Task: estimate the HSE06 hybrid DFT result for orthorhombic CdMg2Pd3Zn2 [No. 71].
Answer: density of states within about 0.4 eV of the Fermi energy 0.220 states/eV per atom, highest zone-center phonon frequency of the computed cell 261.8 cm^-1 and energy relative to the composition-weighted average of Mg3Pd3Zn2 and Cd3Pd3Zn2 in their Immm forms -17.75 meV atom⁻¹

Q: What does DFT (PBEsol) give for CrCo2Al [I4/mmm]?
A: The density of states within about 0.4 eV of the Fermi energy is 0.934 states/eV per atom, the near-E_F spin polarization is 88.35 % and the largest single-site spin moment (m_max) is 1.458 μB.